Crystal & System & Functional & Remark & Jump length across the barrier [Å] & Δr$_{max}$ of the glass atoms (initial to final state of the jump) [Å] & Single-hop migration barrier from the shallower site (coarser settings) [eV] & Saddle-point energy of that single hop relative to its lower-energy endpoint (lower-precision settings) [eV] \\
\hline
glassy TiSi$_{2}$O$_{6}$ & one triplet O2 molecule, at one cell's bottleneck, in a ring of 3 Ti, 4 Si and 7 O atoms, centred 2.33 Å from the nearest atom of the undisturbed glass, closest contact O to O 2.46 Å & r2SCAN+rVV10 & a learned potential made the glass; the search can miss sites where the gas takes an electron or reacts & 5.9 & 0.7 & 0.62 & 0.71 \\